Relaxed structures from a DFT study of a Si vacancy near the interface of pseudomorphic Ge on Si(001)

They can include metastable forms and reference structures, such as a clean host or a free molecule. Learned potentials proposed many of the starting structures, and made any amorphous part.

A periodic cell (Ge120Si119, charge -4), relaxed in r2SCAN:
239
Lattice="12.174 0 0 0 12.174 0 0 0 33.8162" pbc="T T T"
Ge 7.874 0.594 0.687
Ge 11.537 1.815 0.691
Ge 3.02 3.039 0.692
Ge 6.661 4.241 0.676
Ge 10.307 5.471 0.677
Ge 1.794 6.692 0.688
Ge 5.446 7.906 0.688
Ge 9.092 9.123 0.676
Ge 0.581 10.34 0.689
Ge 4.229 11.557 0.691
Ge 6.06 6.074 2.149
Ge 3.631 1.212 2.161
Ge 7.279 2.426 2.156
Ge 10.932 3.65 2.153
Ge 2.413 4.868 2.157
Ge 9.709 7.299 2.15
Ge 1.194 8.518 2.161
Ge 4.848 9.733 2.16
Ge 8.496 10.946 2.156
Ge 12.152 12.167 2.161
Ge 1.806 0.606 3.621
Ge 5.458 1.823 3.623
Ge 9.11 3.036 3.615
Ge 0.588 4.257 3.616
Ge 4.24 5.476 3.62
Ge 7.889 6.686 3.614
Ge 11.539 7.908 3.615
Ge 3.024 9.127 3.621
Ge 6.676 10.343 3.622
Ge 10.326 11.557 3.619
Ge 9.729 1.214 5.08
Ge 1.207 2.435 5.084
Ge 4.857 3.652 5.085
Ge 8.509 4.865 5.08
Ge 12.162 6.085 5.08
Ge 3.642 7.304 5.086
Ge 7.293 8.516 5.08
Ge 10.944 9.734 5.083
Ge 2.424 10.956 5.085
Ge 6.076 12.172 5.086
Ge 7.907 0.608 6.548
Ge 11.557 1.825 6.547
Ge 6.688 4.26 6.549
Ge 10.339 5.476 6.546
Ge 1.816 6.695 6.548
Ge 9.121 9.127 6.548
Ge 0.6 10.345 6.548
Ge 3.036 3.043 6.551
Ge 5.472 7.912 6.55
Ge 4.253 11.565 6.551
Ge 0.002 0.002 8.014
Ge 3.655 1.22 8.017
Ge 7.307 2.436 8.014
Ge 10.956 3.653 8.014
Ge 2.435 4.872 8.015
Ge 6.089 6.088 8.017
Ge 9.741 7.304 8.013
Ge 1.218 8.524 8.015
Ge 4.872 9.741 8.015
Ge 8.522 10.957 8.014
Ge 1.832 0.61 9.478
Ge 5.485 1.829 9.48
Ge 9.134 3.046 9.479
Ge 0.611 4.263 9.477
Ge 4.265 5.481 9.48
Ge 7.919 6.699 9.479
Ge 11.569 7.915 9.478
Ge 3.049 9.133 9.478
Ge 6.7 10.352 9.48
Ge 10.351 11.568 9.477
Ge 6.102 0.006 10.948
Ge 9.753 1.222 10.944
Ge 1.231 2.439 10.943
Ge 4.883 3.657 10.946
Ge 8.534 4.874 10.945
Ge 0.014 6.091 10.943
Ge 3.667 7.311 10.945
Ge 7.32 8.529 10.946
Ge 10.969 9.744 10.944
Ge 2.451 10.961 10.945
Ge 7.932 0.617 12.414
Ge 11.584 1.829 12.409
Ge 3.06 3.047 12.41
Ge 6.712 4.268 12.413
Ge 10.365 5.484 12.408
Ge 1.843 6.7 12.409
Ge 5.497 7.921 12.411
Ge 9.148 9.14 12.414
Ge 0.625 10.352 12.408
Ge 4.279 11.57 12.414
Ge 0.027 0.006 13.874
Ge 3.679 1.225 13.878
Ge 7.331 2.446 13.879
Ge 10.983 3.659 13.871
Ge 2.461 4.876 13.872
Ge 6.114 6.099 13.875
Ge 9.765 7.313 13.872
Ge 1.243 8.529 13.872
Ge 4.902 9.748 13.879
Ge 8.552 10.97 13.88
Ge 1.854 0.614 15.337
Ge 5.509 1.832 15.341
Ge 9.162 3.056 15.338
Ge 0.636 4.27 15.333
Ge 4.289 5.489 15.333
Ge 7.944 6.709 15.338
Ge 11.593 7.923 15.334
Ge 3.073 9.138 15.333
Ge 6.732 10.357 15.344
Ge 10.381 11.582 15.345
Ge 6.133 0.011 16.816
Ge 9.78 1.241 16.818
Ge 1.247 2.443 16.802
Ge 4.903 3.667 16.802
Ge 8.567 4.887 16.807
Ge 0.037 6.099 16.803
Ge 3.685 7.316 16.805
Ge 7.349 8.533 16.817
Ge 10.995 9.75 16.806
Ge 2.473 10.964 16.806
Si 7.967 0.615 18.231
Si 11.604 1.858 18.231
Si 3.074 3.058 18.204
Si 6.738 4.274 18.202
Si 10.394 5.501 18.222
Si 1.86 6.713 18.215
Si 5.515 7.925 18.212
Si 9.182 9.14 18.228
Si 0.648 10.358 18.215
Si 4.304 11.572 18.214
Si 0.033 0.014 19.565
Si 3.687 1.231 19.555
Si 7.349 2.455 19.564
Si 11.017 3.698 19.601
Si 2.469 4.882 19.567
Si 6.132 6.095 19.56
Si 9.81 7.323 19.596
Si 1.262 8.538 19.581
Si 4.91 9.745 19.576
Si 8.594 10.963 19.596
Si 1.859 0.622 20.912
Si 5.517 1.839 20.915
Si 9.174 3.068 20.932
Si 4.3 5.488 20.913
Si 7.963 6.708 20.921
Si 3.086 9.145 20.948
Si 6.751 10.351 20.93
Si 0.666 4.34 20.992
Si 11.635 7.941 20.985
Si 10.434 11.547 20.982
Si 6.113 0.008 22.274
Si 9.771 1.227 22.279
Si 1.245 2.449 22.273
Si 4.901 3.661 22.277
Si 8.583 4.9 22.299
Si 3.697 7.295 22.289
Si 7.38 8.527 22.294
Si 2.441 10.983 22.29
Si 0.146 6.191 22.416
Si 11.123 9.757 22.407
Si 7.934 0.609 23.628
Si 11.585 1.843 23.633
Si 3.067 3.041 23.633
Si 6.731 4.283 23.633
Si 5.522 7.943 23.616
Si 4.289 11.542 23.615
Si 10.419 5.538 23.662
Si 9.213 9.14 23.653
Si 1.975 6.9 23.85
Si 0.824 10.263 23.849
Si 3.635 1.188 24.971
Si 7.306 2.434 24.98
Si 10.979 3.673 24.987
Si 2.476 4.885 24.966
Si 6.121 6.113 24.984
Si 4.588 9.632 24.963
Si 8.458 10.93 24.989
Si 12.167 12.169 24.959
Si 9.911 7.372 25.055
Si 2.134 8.824 25.656
Si 1.791 0.596 26.345
Si 5.462 1.808 26.323
Si 9.135 3.047 26.33
Si 0.632 4.293 26.339
Si 7.983 6.725 26.321
Si 11.853 8.022 26.348
Si 6.53 10.284 26.255
Si 10.32 11.542 26.326
Si 4.274 5.486 26.351
Si 3.441 7.392 27.46
Si 2.292 10.754 27.461
Si 6.021 12.117 27.649
Si 9.71 1.198 27.677
Si 1.2 2.44 27.677
Si 4.856 3.638 27.678
Si 8.506 4.872 27.682
Si 12.151 6.112 27.696
Si 7.228 8.516 27.656
Si 10.919 9.712 27.694
Si 5.316 7.9 28.902
Si 4.121 11.465 28.895
Si 7.858 0.581 29.011
Si 11.54 1.82 29.033
Si 3.022 3.033 29.038
Si 6.67 4.254 29.031
Si 10.327 5.472 29.036
Si 1.825 6.672 29.021
Si 9.062 9.127 29.015
Si 0.57 10.36 29.022
Si 3.602 1.142 30.318
Si 6.006 6.109 30.327
Si 4.806 9.715 30.325
Si 7.267 2.414 30.378
Si 10.924 3.642 30.395
Si 2.408 4.859 30.398
Si 9.69 7.304 30.38
Si 1.181 8.51 30.363
Si 8.478 10.947 30.389
Si 12.141 12.167 30.397
Si 1.798 0.599 31.743
Si 5.424 1.784 31.71
Si 9.092 3.026 31.746
Si 4.234 5.468 31.745
Si 7.846 6.693 31.713
Si 11.53 7.91 31.734
Si 3.005 9.117 31.73
Si 6.631 10.333 31.714
Si 0.58 4.25 31.756
Si 10.309 11.561 31.75
Si 9.703 1.207 33.108
Si 1.193 2.423 33.106
Si 4.837 3.624 33.079
Si 8.474 4.867 33.079
Si 12.137 6.084 33.097
Si 3.619 7.297 33.096
Si 7.259 8.516 33.082
Si 10.926 9.731 33.098
Si 2.407 10.942 33.095
Si 6.047 12.154 33.088

A periodic cell (Ge120Si119, charge -4), relaxed in r2SCAN:
239
Lattice="12.174 0 0 0 12.174 0 0 0 33.8162" pbc="T T T"
Ge 7.948 0.631 0.675
Ge 11.592 1.834 0.692
Ge 3.072 3.057 0.691
Ge 6.736 4.278 0.685
Ge 10.38 5.489 0.69
Ge 1.855 6.705 0.689
Ge 5.517 7.924 0.676
Ge 9.164 9.139 0.687
Ge 0.642 10.354 0.687
Ge 4.304 11.573 0.674
Ge 8.547 10.971 2.146
Ge 0.021 0.003 2.157
Ge 3.677 1.22 2.15
Ge 7.329 2.446 2.155
Ge 10.977 3.659 2.159
Ge 2.456 4.878 2.162
Ge 6.111 6.099 2.155
Ge 9.76 7.311 2.159
Ge 1.239 8.527 2.16
Ge 4.898 9.747 2.151
Ge 1.848 0.615 3.615
Ge 5.497 1.836 3.614
Ge 9.15 3.05 3.622
Ge 0.628 4.267 3.621
Ge 4.282 5.489 3.618
Ge 7.932 6.705 3.621
Ge 11.584 7.92 3.621
Ge 3.068 9.139 3.615
Ge 6.72 10.36 3.614
Ge 10.367 11.571 3.618
Ge 6.098 0.006 5.079
Ge 9.75 1.219 5.085
Ge 1.228 2.435 5.081
Ge 4.88 3.656 5.08
Ge 8.531 4.873 5.085
Ge 0.01 6.089 5.085
Ge 3.664 7.31 5.081
Ge 7.316 8.529 5.082
Ge 10.966 9.742 5.085
Ge 2.447 10.959 5.08
Ge 7.921 0.612 6.549
Ge 11.574 1.828 6.55
Ge 3.052 3.046 6.546
Ge 6.703 4.264 6.548
Ge 1.836 6.7 6.547
Ge 5.488 7.919 6.546
Ge 0.618 10.351 6.547
Ge 4.271 11.57 6.546
Ge 10.356 5.481 6.55
Ge 9.138 9.134 6.551
Ge 3.652 1.217 8.014
Ge 7.302 2.434 8.014
Ge 10.953 3.65 8.015
Ge 2.433 4.869 8.014
Ge 6.086 6.088 8.013
Ge 9.737 7.303 8.016
Ge 1.215 8.521 8.014
Ge 4.868 9.74 8.014
Ge 8.519 10.956 8.015
Ge -0.001 12.173 8.015
Ge 1.823 0.61 9.478
Ge 5.474 1.826 9.479
Ge 9.125 3.043 9.479
Ge 0.603 4.262 9.477
Ge 4.257 5.478 9.477
Ge 7.908 6.695 9.479
Ge 11.561 7.913 9.479
Ge 3.039 9.131 9.477
Ge 6.691 10.347 9.48
Ge 10.343 11.566 9.479
Ge 9.724 1.214 10.947
Ge 1.202 2.432 10.943
Ge 4.855 3.648 10.944
Ge 8.505 4.865 10.947
Ge 12.158 6.083 10.946
Ge 3.638 7.3 10.942
Ge 7.288 8.516 10.947
Ge 10.94 9.735 10.945
Ge 2.42 10.953 10.942
Ge 6.073 12.17 10.944
Ge 7.896 0.604 12.412
Ge 11.548 1.826 12.412
Ge 3.026 3.041 12.409
Ge 6.677 4.255 12.413
Ge 10.329 5.475 12.412
Ge 1.81 6.692 12.408
Ge 5.46 7.905 12.411
Ge 9.112 9.125 12.412
Ge 0.592 10.345 12.408
Ge 4.245 11.561 12.408
Ge 3.625 1.21 13.871
Ge 7.278 2.424 13.879
Ge 10.927 3.645 13.878
Ge 2.408 4.863 13.875
Ge 6.055 6.074 13.879
Ge 9.708 7.295 13.878
Ge 1.191 8.514 13.872
Ge 4.843 9.73 13.872
Ge 8.493 10.945 13.875
Ge 12.147 12.167 13.872
Ge 1.798 0.601 15.334
Ge 5.447 1.814 15.338
Ge 9.098 3.039 15.343
Ge 0.58 4.257 15.336
Ge 4.228 5.463 15.347
Ge 7.877 6.687 15.341
Ge 11.536 7.907 15.333
Ge 3.015 9.123 15.334
Ge 6.664 10.335 15.338
Ge 10.319 11.556 15.331
Ge 9.702 1.203 16.802
Ge 1.183 2.426 16.801
Ge 4.826 3.629 16.818
Ge 8.47 4.861 16.818
Ge 12.132 6.08 16.806
Ge 3.61 7.294 16.806
Ge 7.257 8.509 16.816
Ge 10.919 9.729 16.804
Ge 2.394 10.944 16.803
Ge 6.038 12.156 16.807
Si 7.868 0.597 18.202
Si 11.531 1.813 18.205
Si 3.001 3.013 18.229
Si 6.637 4.258 18.233
Si 10.302 5.474 18.213
Si 1.784 6.688 18.214
Si 5.424 7.906 18.227
Si 9.09 9.121 18.212
Si 0.57 10.333 18.214
Si 4.211 11.545 18.223
Si 3.585 1.172 19.602
Si 7.256 2.415 19.563
Si 10.918 3.637 19.554
Si 2.398 4.856 19.563
Si 6.008 6.083 19.599
Si 9.695 7.298 19.575
Si 1.168 8.506 19.579
Si 4.795 9.721 19.596
Si 8.472 10.947 19.56
Si 12.135 12.161 19.566
Si 5.431 1.802 20.932
Si 9.089 3.031 20.913
Si 0.574 4.246 20.909
Si 7.855 6.694 20.93
Si 11.52 7.9 20.946
Si 6.642 10.335 20.922
Si 10.305 11.555 20.912
Si 1.764 0.531 20.992
Si 4.168 5.499 20.986
Si 2.969 9.105 20.985
Si 9.702 1.208 22.276
Si 1.185 2.42 22.273
Si 4.833 3.643 22.279
Si 8.491 4.861 22.272
Si 12.163 6.058 22.286
Si 7.225 8.515 22.295
Si 10.908 9.749 22.289
Si 6.021 12.143 22.299
Si 3.479 7.292 22.41
Si 2.284 10.852 22.415
Si 7.874 0.586 23.633
Si 11.537 1.83 23.631
Si 3.021 3.026 23.632
Si 6.672 4.261 23.627
Si 10.317 5.498 23.611
Si 9.084 9.101 23.615
Si 5.392 7.906 23.655
Si 4.184 11.507 23.661
Si 1.602 6.778 23.849
Si 0.455 10.144 23.852
Si 3.626 1.197 24.988
Si 7.301 2.435 24.978
Si 10.972 3.681 24.971
Si 2.44 4.874 24.959
Si 6.151 6.114 24.988
Si 10.021 7.408 24.956
Si 8.484 10.929 24.984
Si 12.129 12.16 24.964
Si 4.691 9.674 25.053
Si 0.297 8.216 25.656
Si 1.8 0.578 26.339
Si 5.472 1.823 26.33
Si 9.146 3.061 26.322
Si 0.644 4.272 26.345
Si 4.288 5.504 26.325
Si 8.081 6.758 26.257
Si 6.622 10.318 26.321
Si 10.333 11.559 26.35
Si 2.749 9.024 26.352
Si 0.143 6.288 27.458
Si 11.169 9.654 27.461
Si 8.589 4.925 27.649
Si 9.753 1.232 27.677
Si 1.236 2.429 27.677
Si 4.899 3.672 27.676
Si 3.688 7.332 27.693
Si 7.381 8.527 27.655
Si 2.456 10.934 27.697
Si 6.101 12.171 27.682
Si 10.488 5.579 28.895
Si 9.293 9.14 28.9
Si 7.94 0.615 29.029
Si 11.588 1.838 29.036
Si 3.071 3.051 29.032
Si 6.752 4.29 29.01
Si 1.864 6.684 29.02
Si 5.547 7.917 29.014
Si 0.61 10.374 29.023
Si 4.281 11.572 29.037
Si 11.009 3.728 30.318
Si 9.804 7.328 30.325
Si 8.605 10.934 30.323
Si 0.026 0.013 30.399
Si 3.685 1.229 30.395
Si 7.343 2.456 30.377
Si 2.468 4.878 30.396
Si 6.13 6.098 30.387
Si 1.253 8.533 30.363
Si 4.918 9.74 30.379
Si 5.518 1.845 31.745
Si 9.188 3.087 31.708
Si 0.638 4.272 31.743
Si 4.301 5.486 31.749
Si 7.978 6.712 31.713
Si 11.605 7.927 31.73
Si 3.079 9.135 31.734
Si 6.766 10.35 31.71
Si 10.376 11.577 31.746
Si 1.856 0.622 31.755
Si 6.138 0.001 33.076
Si 9.774 1.246 33.08
Si 1.243 2.447 33.105
Si 4.907 3.663 33.107
Si 8.563 4.889 33.086
Si 0.029 6.101 33.096
Si 3.684 7.312 33.098
Si 7.35 8.527 33.082
Si 10.99 9.746 33.095
Si 2.472 10.959 33.096

A periodic cell (Ge120Si119, charge -3, net moment 1 μB), relaxed in r2SCAN:
239
Lattice="12.174 0 0 0 12.174 0 0 0 33.8162" pbc="T T T"
Ge 7.873 0.592 0.687
Ge 11.537 1.813 0.694
Ge 3.019 3.036 0.693
Ge 6.66 4.238 0.677
Ge 10.305 5.47 0.677
Ge 1.793 6.689 0.689
Ge 5.444 7.904 0.689
Ge 9.091 9.12 0.678
Ge 0.579 10.338 0.69
Ge 4.228 11.554 0.692
Ge 6.06 6.072 2.149
Ge 3.631 1.21 2.161
Ge 7.279 2.423 2.156
Ge 10.93 3.649 2.151
Ge 2.413 4.866 2.157
Ge 9.709 7.297 2.151
Ge 1.194 8.516 2.16
Ge 4.848 9.731 2.161
Ge 8.496 10.945 2.156
Ge 12.152 12.165 2.162
Ge 1.807 0.604 3.622
Ge 5.458 1.821 3.623
Ge 9.11 3.035 3.616
Ge 0.586 4.256 3.615
Ge 4.24 5.474 3.62
Ge 7.888 6.684 3.614
Ge 11.54 7.906 3.615
Ge 3.023 9.125 3.622
Ge 6.676 10.341 3.622
Ge 10.326 11.556 3.618
Ge 9.729 1.213 5.082
Ge 1.206 2.434 5.084
Ge 4.858 3.651 5.086
Ge 8.51 4.864 5.081
Ge 12.161 6.084 5.081
Ge 3.642 7.302 5.087
Ge 7.292 8.514 5.082
Ge 10.944 9.734 5.083
Ge 2.425 10.955 5.087
Ge 6.077 12.171 5.086
Ge 7.907 0.607 6.549
Ge 11.557 1.824 6.548
Ge 6.688 4.259 6.55
Ge 10.339 5.475 6.547
Ge 1.816 6.694 6.548
Ge 9.121 9.125 6.548
Ge 0.6 10.345 6.548
Ge 3.035 3.043 6.55
Ge 5.471 7.911 6.551
Ge 4.254 11.564 6.551
Ge 0.002 0.001 8.014
Ge 3.655 1.22 8.016
Ge 7.307 2.436 8.015
Ge 10.957 3.652 8.014
Ge 2.436 4.872 8.015
Ge 6.089 6.088 8.017
Ge 9.741 7.304 8.014
Ge 1.219 8.523 8.015
Ge 4.872 9.741 8.016
Ge 8.523 10.956 8.014
Ge 1.832 0.61 9.479
Ge 5.484 1.829 9.48
Ge 9.135 3.046 9.479
Ge 0.612 4.262 9.478
Ge 4.265 5.481 9.48
Ge 7.919 6.699 9.48
Ge 11.569 7.915 9.478
Ge 3.048 9.133 9.479
Ge 6.7 10.352 9.48
Ge 10.352 11.567 9.477
Ge 6.102 0.007 10.948
Ge 9.753 1.222 10.945
Ge 1.232 2.439 10.944
Ge 4.884 3.658 10.947
Ge 8.535 4.875 10.945
Ge 0.014 6.092 10.943
Ge 3.668 7.311 10.946
Ge 7.321 8.53 10.947
Ge 10.97 9.745 10.944
Ge 2.451 10.962 10.946
Ge 7.931 0.618 12.413
Ge 11.584 1.831 12.409
Ge 3.062 3.047 12.411
Ge 6.713 4.269 12.412
Ge 10.364 5.485 12.408
Ge 1.843 6.701 12.408
Ge 5.498 7.922 12.411
Ge 9.149 9.142 12.413
Ge 0.626 10.353 12.408
Ge 4.28 11.571 12.413
Ge 0.027 0.007 13.874
Ge 3.681 1.225 13.879
Ge 7.331 2.447 13.878
Ge 10.983 3.661 13.871
Ge 2.461 4.878 13.872
Ge 6.116 6.1 13.876
Ge 9.766 7.315 13.872
Ge 1.244 8.53 13.872
Ge 4.902 9.749 13.879
Ge 8.553 10.971 13.88
Ge 1.854 0.616 15.337
Ge 5.511 1.833 15.343
Ge 9.162 3.058 15.338
Ge 0.636 4.272 15.334
Ge 4.289 5.491 15.332
Ge 7.945 6.711 15.339
Ge 11.594 7.924 15.334
Ge 3.073 9.14 15.334
Ge 6.732 10.358 15.344
Ge 10.382 11.584 15.346
Ge 6.137 0.011 16.817
Ge 9.781 1.244 16.817
Ge 1.248 2.446 16.802
Ge 4.904 3.669 16.8
Ge 8.568 4.889 16.807
Ge 0.038 6.102 16.802
Ge 3.688 7.317 16.804
Ge 7.35 8.535 16.817
Ge 10.996 9.752 16.805
Ge 2.474 10.966 16.805
Si 7.971 0.616 18.232
Si 11.605 1.861 18.231
Si 3.075 3.061 18.203
Si 6.738 4.277 18.201
Si 10.396 5.503 18.223
Si 1.862 6.715 18.213
Si 5.517 7.926 18.211
Si 9.184 9.142 18.228
Si 0.648 10.36 18.214
Si 4.305 11.574 18.213
Si 0.035 0.017 19.564
Si 3.689 1.235 19.554
Si 7.35 2.458 19.563
Si 11.02 3.701 19.603
Si 2.47 4.885 19.566
Si 6.133 6.098 19.561
Si 9.811 7.326 19.597
Si 1.264 8.54 19.58
Si 4.912 9.748 19.576
Si 8.599 10.964 19.599
Si 1.86 0.626 20.911
Si 5.519 1.841 20.914
Si 9.175 3.071 20.931
Si 4.3 5.491 20.913
Si 7.964 6.711 20.922
Si 3.087 9.147 20.947
Si 6.752 10.354 20.93
Si 0.669 4.343 20.992
Si 11.638 7.943 20.985
Si 10.439 11.549 20.985
Si 6.115 0.011 22.273
Si 9.772 1.23 22.278
Si 1.246 2.452 22.272
Si 4.903 3.663 22.276
Si 8.585 4.902 22.299
Si 3.698 7.297 22.289
Si 7.38 8.531 22.295
Si 2.445 10.987 22.287
Si 0.147 6.195 22.417
Si 11.127 9.755 22.41
Si 7.935 0.611 23.627
Si 11.585 1.846 23.632
Si 3.069 3.041 23.632
Si 6.732 4.285 23.634
Si 5.522 7.944 23.617
Si 4.29 11.546 23.614
Si 10.421 5.539 23.661
Si 9.214 9.142 23.654
Si 0.829 10.269 23.85
Si 1.977 6.902 23.854
Si 3.634 1.189 24.972
Si 7.305 2.435 24.98
Si 10.978 3.674 24.988
Si 2.475 4.884 24.965
Si 6.122 6.114 24.986
Si 4.584 9.635 24.962
Si 8.455 10.931 24.988
Si 12.164 12.172 24.96
Si 9.911 7.373 25.053
Si 2.134 8.828 25.655
Si 1.789 0.597 26.345
Si 5.46 1.808 26.322
Si 9.134 3.048 26.331
Si 0.631 4.292 26.339
Si 7.983 6.727 26.322
Si 11.854 8.021 26.349
Si 6.527 10.284 26.257
Si 10.317 11.542 26.325
Si 4.274 5.483 26.35
Si 3.436 7.387 27.459
Si 2.289 10.753 27.456
Si 6.018 12.118 27.65
Si 9.707 1.198 27.677
Si 1.196 2.44 27.679
Si 4.854 3.636 27.679
Si 8.504 4.872 27.683
Si 12.148 6.111 27.696
Si 7.225 8.516 27.657
Si 10.917 9.711 27.694
Si 5.313 7.901 28.9
Si 4.118 11.46 28.894
Si 7.855 0.58 29.012
Si 11.536 1.818 29.035
Si 3.019 3.029 29.038
Si 6.668 4.252 29.033
Si 10.325 5.47 29.038
Si 1.821 6.668 29.023
Si 9.059 9.125 29.016
Si 0.568 10.358 29.021
Si 3.597 1.139 30.319
Si 6.001 6.108 30.325
Si 4.803 9.713 30.326
Si 7.265 2.412 30.38
Si 10.921 3.64 30.397
Si 2.407 4.856 30.399
Si 9.688 7.302 30.38
Si 1.18 8.508 30.364
Si 8.476 10.945 30.389
Si 12.14 12.165 30.397
Si 1.796 0.597 31.745
Si 5.421 1.781 31.708
Si 9.091 3.023 31.748
Si 4.231 5.465 31.746
Si 7.842 6.692 31.711
Si 11.529 7.908 31.735
Si 3.003 9.115 31.731
Si 6.629 10.33 31.714
Si 10.308 11.558 31.749
Si 0.578 4.247 31.755
Si 9.703 1.204 33.11
Si 1.192 2.421 33.107
Si 4.836 3.621 33.079
Si 8.47 4.866 33.079
Si 12.137 6.082 33.097
Si 3.618 7.295 33.097
Si 7.257 8.514 33.083
Si 10.924 9.729 33.099
Si 2.405 10.94 33.098
Si 6.045 12.153 33.088
